Computed values

CsRb2VSe4 (I-42m, no. 121) by r2SCAN+rVV10 shifted to the HSE06 gap → static index of refraction (electronic only) 2.20, ε∞ 4.86, 589 nm refractive index 2.61, double refraction at long wavelengths 0.018, birefringence at 589 nm 0.154, energy at which direct absorption first reaches 1 per micrometre 2.15 eV
Ca2Ag2US6 (C2/m, no. 12) by HSE06 → calculated bandgap energy 1.6 eV